orthorhombic BaAsF (space group Cmcm), (001) facet, 4.3 Å thick
functional: vdW-DF
remark: doubtful: it includes the strain energy of another functional's geometry
surface energy per unit area: 0.6 J m⁻²